{"compound": "wurtzite gallium nitride", "system": "complex formed by a Be dopant on a Ga site and a Mn dopant on a Ga site (Be_Ga–Mn_Ga), charge +1, spin 1, about Cs symmetry, nucleus: Ga with 4 N at 1.93 to 2.02 Å, 3.2 Å from the atom with the most spin, mean of 2 alike", "method": "DD-PBE0 on HSE06 geometries", "quadrupole coupling eQVzz/h of ⁶⁹Ga [MHz]": 22.8, "net spin on the atom (in its Voronoi cell) [electrons]": 0.007}